First-principles data

orthorhombic NO3Sr2Ta (space group Immm, No. 71) / DFT (LDA) / theoretical bandgap 0.6 eV
rhombohedral Al2AsGa3P4 (space group R3m, No. 160) / r2SCANh / theoretical bandgap 2.2 eV
tetragonal AlBaLaO4 (space group I4mm, No. 107) / DFT (r2SCAN) / theoretical bandgap 3.2 eV
tetragonal CuMn3Pt12 (space group P4/mmm, No. 123) / PBEsol+DMFT / theoretical bandgap 0.0 eV
monoclinic Ba2GeO2S2 (space group P21/m, No. 11) / SOGGA / theoretical bandgap 2.8 eV
tetragonal Ba2Bi5In (space group I4mm, No. 107), uniaxial strain ε = -1.2% along [110] / hybrid DFT (HSE06) / theoretical bandgap 0.0 eV
trigonal Ca2H2O3 (space group P-3m1, No. 164), uniaxial strain ε = -1.6% along [11-20] / r2SCAN+rVV10 / theoretical bandgap 4.6 eV
rhombohedral BiSTeTl (space group R3m, No. 160) / DFT (r2SCAN) / theoretical bandgap 0.8 eV
rhombohedral GeInTe3 (space group R-3, No. 148), -3% (0001) biaxial strain / PBEsol0 / theoretical bandgap 1.6 eV
orthorhombic GaS (space group Pnnm, No. 58) / DFT (LDA) / theoretical bandgap 1.9 eV [experiment: GaS (phase not stated): band gap 2.5 eV (indirect, bulk)]
triclinic C20H12N4NiS8 (space group P-1, No. 2), pressure: 4 GPa / rVV10 / theoretical bandgap 0.0 eV
rhombohedral Al3As5In4N2 (space group R3m, No. 160), lattice fixed to that of In4Ga3N2As5 / hybrid DFT (HSE06) / theoretical bandgap 0.0 eV
monoclinic AsS2 (space group C2/m, No. 12), uniaxial strain ε = +1% along [010] / DSH / theoretical bandgap 1.6 eV
orthorhombic As2CrMo (space group Pmc21, No. 26), pressure: 8 GPa / HSE12s / theoretical bandgap 0.0 eV
orthorhombic Co2Ge (space group Pnma, No. 62), uniaxial strain ε = +1.6% along [010] / SOGGA / theoretical bandgap 0.0 eV [experiment: unstrained Co2Ge (hexagonal, P63/mmc): band gap 0 eV (metallic, no gap)]
Sn2SeO5 (space group P-421c), on the lattice of Sn2SO5 / hybrid DFT (HSE06) / theoretical bandgap 3.9 eV
SrHg2InBi (space group C2/m), +2% biaxial strain in the (010) plane, other dimensions held / vdW-DF / theoretical bandgap 0.0 eV
monoclinic AgBaScSe3 (space group P21/m, No. 11), -1.6% (001) biaxial strain / hybrid DFT (HSE06) / theoretical bandgap 1.4 eV
tetragonal BaFeLaMg2 (space group P4/mmm, No. 123), +1% (001) biaxial strain / DFT-PBEsol / theoretical bandgap 0.0 eV
FeZn13 (space group C2/m), -1.2% biaxial strain in the (001) plane / hybrid DFT (HSE06) / theoretical bandgap 0.0 eV
cubic GaLuOSc6 (space group F-43m, No. 216), lattice fixed to that of Y6LuGaO / hybrid DFT (HSE06) / theoretical bandgap 0.0 eV
monoclinic PbS3 (space group P21/m, No. 11), pressure: 1.5 GPa / r2SCANh (remark: doubtful) / theoretical bandgap 0.5 eV
TiSe3 (space group Cmcm), +1.2% biaxial strain in the (010) plane / TASK / theoretical bandgap 0.2 eV
trigonal S3Se2TeZr3 (space group P3m1, No. 156) / MS1 / theoretical bandgap 0.0 eV